First-principles data

- wurtzite aluminum nitride (space group No. 186), Ag substituting for Al (AgAl): DFT-r2SCAN (remark: the spin is unsure) local moment on the Ag atom (charge -1, in its PAW sphere) 0.28 μB
- NH3-assisted hydrolysis of the Si–N bond in the silicon nitride cluster model Si(NH2)2F-NHSiH3 in aqueous solution, 3 additional explicit H₂O, etchant at 1 mol L⁻¹, alternative pathway (associative) rather than the lowest found: PBE0-D3(BJ)/SMD//B3LYP-D4 (remark: this method missed its lab check; ωB97M-V's Si-N barriers are far below those from measured etch rates) Gibbs energy barrier at 25 °C (largest rise from the reactants or any minimum reached first) 53.5 kJ/mol
- adsorbate-free Si(001)-(2x1), band of the Si-H stretch of SiH3 bonded to Sn (one mode per cell) at the reacting site after the step SiH4(g) → SiH3* + H* (at the two atoms of one dimer (bare Si and bare Sn)), computational cell 2.4 nm² in area: DFT-PBEsol (remark: the product may have lower forms) mean length of the stretching bonds 1.497 Å
- amorphous ternary oxide containing indium and zinc in a mole ratio of 5 to 1, O atom (bonded to 4 In at 2.11 to 2.41 Å), quenched, defect-free, sample ID 1: HSE06 on r2SCAN geometries (remark: such values missed their lab check; a learned potential made the glass) quadrupole coupling C_Q of ¹⁷O 3.06 MHz
- Ge-doped β-Ga2O3 (C2/m, 4.17% of Ga sites substituted, 1.6×10²¹ cm⁻³), uncharged dopants in a regular array, each next to 4 oxygen atoms, r2SCAN lattice as before doping, mirror-only site symmetry, SOC ignored: DFT-r2SCAN (remark: the same calculation in HSE06 missed its lab check; another form is close in energy, and other methods may prefer it) calculated change in the band gap (undoped host with as many electrons in jellium) -0.020 eV, rise of the absorption edge (undoped host with as many electrons in jellium) 1.356 eV, optical effective mass (undoped host with as many electrons in jellium) 0.483 m_e, unscreened plasma energy (undoped host with as many electrons in jellium) 2.13 eV
- amorphous In-Ga-Zn-O (In:Ga:Zn = 10:1:1), Zn atom (bonded to 4 O; to 5 O without the defect; 2.56 Å from the defect) at an O vacancy holding two H (charge +2; as one H on metal and a hydroxyl; the missing O was bonded to 3 In and 1 Zn; nearest metals In at 1.9 Å, In at 2.3 Å, Zn at 2.6 Å, In at 2.8 Å and In at 3.4 Å): DFT-r2SCAN (remark: such values missed their lab check; a learned potential made the glass) quadrupole coupling C_Q of ⁶⁷Zn 38.1 MHz, field-gradient asymmetry η 0.13
- amorphous Al2O3 with 7.2 OH per nm², reaction O-H* + MoOF4 → O-MoOF3* + HF at a full inhibitor layer of bis(dimethylamino)dimethylsilane (bound by SiMe2(NMe2)2 + H* → SiC4H12N* + C2H7N; 1.8 per nm²), 1.11 nm² cell, gas at 10 Pa: transition-state theory on r2SCAN+rVV10 (remark: not checked against measurements; a higher saddle may lie on the way; one patch of a glass that a learned potential made; the slab has a lower form; with estimated vibrations) log10 of the net rate per site in s⁻¹, ignoring competing reactions (250 °C) 4.2, log10 of the net rate per site in s⁻¹, ignoring competing reactions (400 °C) 4.2, log10 of the net rate per site in s⁻¹, ignoring competing reactions (550 °C) 4.1
- Al4NiY (space group No. 63), geometry optimized at the r²SCAN level, axis convention a < c < b: LAK + Boltzmann transport with a constant relaxation time (remark: the same calculation in r2SCAN missed its lab check on Hall coefficients for a constant mean free path; so anisotropic that a polycrystal's value can lie far from the mean) ordinary weak-field Hall coefficient at 295 K (negative if electron-like) (field along a) 2.25 ×10⁻¹⁰ m³/C, ordinary weak-field Hall coefficient at 295 K (negative if electron-like) (field along b) 0.534 ×10⁻¹⁰ m³/C, ordinary weak-field Hall coefficient at 295 K (negative if electron-like) (field along c) 1.07 ×10⁻¹⁰ m³/C, ordinary weak-field Hall coefficient at 295 K (negative if electron-like) (averaged over directions) 1.28 ×10⁻¹⁰ m³/C